Calculated properties

Task: estimate the result of a mean-field microkinetic model on rev-vdW-DF2 (worse than guessing on published processes) for Rh thermal ALD on Rh(111) (precursor: Rh(C5H4Et)(CO)2, reactant: CH₃OH) (doses: 10 Pa for 2 s then 100 Pa for 10 s, with 5 s purges) (remark: this model missed its lab check; the model has no sink for the precursor's carbon, so any that stays limits growth; no growth of Rh, with solid C favoured; that may be false, as this functional puts deposition too far uphill; not yet steady).
Answer: net Rh GPC at 400 °C 0.048 atoms/nm²